Calculations on an O atom (bonded to 2 In and 2 Zn; 2.07 Å from the defect) at interstitial H (charge -1; as a hydroxyl; nearest metals Ga at 2.4 Å, Ga at 2.6 Å, Zn at 2.9 Å, In at 2.9 Å and Zn at 3.0 Å) in am-InGaZnO₄ with HSE06 on r2SCAN geometries (remark: such values missed their lab check; a learned potential made the glass; it may ionize in a larger cell; metals trap two of the electrons, and in HSE06 such forms are almost never as stable as charge +1; includes a lasting rearrangement of the glass) yield a ¹⁷O NMR quadrupolar coupling parameter C_Q of 2.28 MHz.